- polar o-HfO2 co-doped on the cation sublattice with Al (3.12%) and V (3.12%), no applied stress, one SQS realization with cell contents Hf30AlVO64: r2SCAN+rVV10 (remark: not checked against measurements) polycrystalline bulk modulus in the Hill approximation 201 GPa, shear modulus (Voigt–Reuss–Hill average) 107 GPa
- polar orthorhombic (Pca21) HfO2 with Zr on 75% of the cation sites, stress-free, one quasi-random Zr24Hf8O64 cell: DFT-r2SCAN (remark: not checked against measurements) polycrystalline bulk modulus in the Hill approximation 210 GPa, shear modulus (Voigt–Reuss–Hill average) 110 GPa
- polar orthorhombic (Pca21) ZrO2 with In on 12.5% of the cation sites and Ta on 12.5% of the cation sites, stress-free, one quasi-random Zr24In4Ta4O64 cell: DFT-HSE06 (remark: not checked against measurements) polycrystalline bulk modulus in the Hill approximation 170 GPa, shear modulus (Voigt–Reuss–Hill average) 97 GPa
- polar Pca2₁ phase of HfO2 with 18.8 cat.% Fe and compensating vacancies on 4.69% of O sites, no applied stress, one SQS realization with cell contents Hf26Fe6O61: DFT-PBEsol (remark: not checked against measurements; the gap is narrow, which makes responses unsure) polycrystalline bulk modulus in the Hill approximation 168 GPa, shear modulus (Voigt–Reuss–Hill average) 78 GPa
- polar orthorhombic (Pca21) ZrO2 with La on 6.25% of the cation sites, Ce on 3.12% of the cation sites and compensating vacancies on 1.56% of the O sites, stress-free, one quasi-random Zr29La2CeO63 cell: DFT-r2SCAN (remark: not checked against measurements) polycrystalline bulk modulus in the Hill approximation 191 GPa, shear modulus (Voigt–Reuss–Hill average) 91 GPa
- polar o-HfO2 co-doped with cation-site Al (6.25%) and anion-site F (3.12%), no applied stress, one SQS realization with cell contents Hf30Al2O62F2: DFT-HSE06 (remark: not checked against measurements) polycrystalline bulk modulus in the Hill approximation 196 GPa, shear modulus (Voigt–Reuss–Hill average) 102 GPa
- monoclinic P21/c phase of Hf0.25Zr0.75O2 with 3.12% uncompensated vacancies on the O sublattice, no applied stress, one SQS realization with cell contents Zr24Hf8O62: r2SCAN+rVV10 (remark: not checked against measurements) polycrystalline bulk modulus in the Hill approximation 167 GPa, shear modulus (Voigt–Reuss–Hill average) 92 GPa
- polar Pca2₁ phase of Hf0.5Zr0.5O2 with 6.25 cat.% Ho and compensating vacancies on 1.56% of O sites, no applied stress, one SQS realization with cell contents Hf15Zr15Ho2O63: r2SCAN+rVV10 (remark: not checked against measurements) polycrystalline bulk modulus in the Hill approximation 214 GPa, shear modulus (Voigt–Reuss–Hill average) 105 GPa
- monoclinic P21/c ZrO2 co-doped with Ca (3.12%) and Nb (6.25%) on the cation sublattice, no applied stress, one SQS realization with cell contents Zr29Nb2CaO64: r2SCAN+rVV10 (remark: not checked against measurements) polycrystalline bulk modulus in the Hill approximation 163 GPa, shear modulus (Voigt–Reuss–Hill average) 91 GPa
- polar o-ZrO2 co-doped with cation-site La (12.5%) and anion-site F (6.25%), no applied stress, one SQS realization with cell contents Zr28La4O60F4: DFT-PBEsol (remark: not checked against measurements) polycrystalline bulk modulus in the Hill approximation 187 GPa, shear modulus (Voigt–Reuss–Hill average) 85 GPa
- Pca2_1 ZrO2:(Gd,Ga) with 3.12% Gd and 3.12% Ga on the cation sublattice and 1.56% charge-compensating V_O on the O sublattice, no applied stress, one SQS realization with cell contents Zr30GdGaO63: r2SCAN+rVV10 (remark: not checked against measurements) polycrystalline bulk modulus in the Hill approximation 206 GPa, shear modulus (Voigt–Reuss–Hill average) 95 GPa
- polar orthorhombic (Pca21) ZrO2 with Y on 3.12% of the cation sites and F on 1.56% of the anion sites, stress-free, one quasi-random Zr31YO63F cell: DFT (LDA) (remark: not checked against measurements) polycrystalline bulk modulus in the Hill approximation 223 GPa, shear modulus (Voigt–Reuss–Hill average) 108 GPa
- monoclinic (P21/c) Hf0.5Zr0.5O2 with In on 3.12% of the cation sites and Ta on 3.12% of the cation sites, stress-free, one quasi-random Hf15Zr15InTaO64 cell: r2SCAN+rVV10 (remark: not checked against measurements) polycrystalline bulk modulus in the Hill approximation 178 GPa, shear modulus (Voigt–Reuss–Hill average) 97 GPa
- Pca2_1 Hf0.5Zr0.5O2:(Al,Y) with 6.25% Al and 6.25% Y on the cation sublattice and 3.12% charge-compensating V_O on the O sublattice, no applied stress, one SQS realization with cell contents Hf14Zr14Al2Y2O62: DFT (LDA) (remark: not checked against measurements; uncertain, as one strain is very soft) polycrystalline bulk modulus in the Hill approximation 203 GPa, shear modulus (Voigt–Reuss–Hill average) 63 GPa
- Pca2_1 ZrO2:(La,Ce) with 12.5% La and 6.25% Ce on the cation sublattice and 3.12% charge-compensating V_O on the O sublattice, no applied stress, one SQS realization with cell contents Zr26La4Ce2O62: DFT (LDA) (remark: not checked against measurements; the polar phase is strongly distorted) polycrystalline bulk modulus in the Hill approximation 213 GPa, shear modulus (Voigt–Reuss–Hill average) 85 GPa
- Pca2₁ Hf0.5Zr0.5O2 with 6.25% Ge on the cation sites, no applied stress, one SQS realization with cell contents Hf15Zr15Ge2O64: DFT (LDA) (remark: not checked against measurements; uncertain, as one strain is very soft) polycrystalline bulk modulus in the Hill approximation 215 GPa, shear modulus (Voigt–Reuss–Hill average) 104 GPa
- polar o-Hf0.5Zr0.5O2 co-doped on the cation sublattice with Lu (12.5%) and Ta (12.5%), no applied stress, one SQS realization with cell contents Hf12Zr12Lu4Ta4O64: DFT-r2SCAN (remark: not checked against measurements) polycrystalline bulk modulus in the Hill approximation 199 GPa, shear modulus (Voigt–Reuss–Hill average) 107 GPa
- polar Pca2₁ phase of HfO2 with 12.5 cat.% Al and compensating vacancies on 3.12% of O sites, no applied stress, one SQS realization with cell contents Hf28Al4O62: DFT (LDA) (remark: not checked against measurements; a more distorted form of the stress-free polar phase is lower; uncertain, as one strain is very soft) polycrystalline bulk modulus in the Hill approximation 188 GPa, shear modulus (Voigt–Reuss–Hill average) 92 GPa
- polar Pca2₁ phase of ZrO2 with 9.38 cat.% Pb and compensating vacancies on 4.69% of O sites, no applied stress, one SQS realization with cell contents Zr29Pb3O61: DFT-PBEsol (remark: not checked against measurements) polycrystalline bulk modulus in the Hill approximation 154 GPa, shear modulus (Voigt–Reuss–Hill average) 78 GPa
- monoclinic P21/c polymorph of ZrO2 doped with yttrium (12.5% of metal sites, each cation plane normal to the polar phase's b axis filled before the adjacent one is started) and compensated by oxygen vacancies (3.12% of oxygen sites), fully relaxed Zr28Y4O62 supercell: r2SCAN+rVV10 (remark: not checked against measurements) polycrystalline bulk modulus in the Hill approximation 165 GPa, shear modulus (Voigt–Reuss–Hill average) 83 GPa
- Ge-doped, O-deficient polar orthorhombic Pca2_1 Hf0.5Zr0.5O2 with Ge on 3.12% of cation sites and uncompensated vacancies on 3.12% of O sites, no applied stress, one SQS realization with cell contents Zr16Hf15GeO62: DFT (LDA) (remark: not checked against measurements) polycrystalline bulk modulus in the Hill approximation 210 GPa, shear modulus (Voigt–Reuss–Hill average) 104 GPa
- polar o-HfO2 co-doped on the cation sublattice with In (3.12%) and Nb (3.12%), no applied stress, one SQS realization with cell contents Hf30InNbO64: DFT-PBEsol (remark: not checked against measurements) polycrystalline bulk modulus in the Hill approximation 216 GPa, shear modulus (Voigt–Reuss–Hill average) 111 GPa
- polar Pca2₁ phase of Hf0.5Zr0.5O2 with 12.5 cat.% Nd and compensating vacancies on 3.12% of O sites, no applied stress, one SQS realization with cell contents Hf14Zr14Nd4O62: DFT-PBEsol (remark: not checked against measurements) polycrystalline bulk modulus in the Hill approximation 193 GPa, shear modulus (Voigt–Reuss–Hill average) 82 GPa
- polar Pca2₁ phase of ZrO2 with 12.5 cat.% Er and compensating vacancies on 3.12% of O sites, no applied stress, one SQS realization with cell contents Zr28Er4O62: DFT-HSE06 (remark: not checked against measurements; a more distorted form of the stress-free polar phase is lower) polycrystalline bulk modulus in the Hill approximation 202 GPa, shear modulus (Voigt–Reuss–Hill average) 92 GPa